[SCAN+rVV10] tetragonal Mg2ZnCdTe4 (I-4, no. 82) (remark: doubtful: it includes the strain energy of another functional's geometry): energy of mixing from MgZnTe2 and MgCdTe2 in the I-42d structure = 2.065 meV/atom